{"compound": "Sn₆Cu₆Pb₃Sr₃Ba₆Sb₂S₃₂", "space_group": "R3", "method": "Boltzmann equation in r²SCAN", "proportion of the phonon thermal conductivity due to interband tunnelling at 300 K in r2SCAN [%]": 62, "r2SCAN Boltzmann-transport lattice thermal conductivity anisotropy (highest/lowest direction) at 300 K": 1.07, "smallest principal value of the lattice thermal conductivity tensor at 300 K from the Boltzmann transport equation with r²SCAN [W/(m K)]": 0.36, "mean relative phonon linewidth at 300 K (r2SCAN) [%]": 6.3, "BTE-calculated mean phonon thermal conductivity κph at 300 K using the r²SCAN functional [W/(m K)]": 0.37}
{"compound": "LaBiO4", "space_group": "C2/c", "method": "Boltzmann equation in r²SCAN", "proportion of the phonon thermal conductivity due to interband tunnelling at 300 K in r2SCAN [%]": 7.00, "r2SCAN Boltzmann-transport lattice thermal conductivity anisotropy (highest/lowest direction) at 300 K": 1.47, "smallest principal value of the lattice thermal conductivity tensor at 300 K from the Boltzmann transport equation with r²SCAN [W/(m K)]": 3.72, "mean relative phonon linewidth at 300 K (r2SCAN) [%]": 2.4, "BTE-calculated mean phonon thermal conductivity κph at 300 K using the r²SCAN functional [W/(m K)]": 4.38}
{"compound": "IrY₆O₁₂", "space_group": "R3̄", "method": "Boltzmann equation in r²SCAN", "proportion of the phonon thermal conductivity due to interband tunnelling at 300 K in r2SCAN [%]": 8.00, "mean relative phonon linewidth at 300 K (r2SCAN) [%]": 2.0}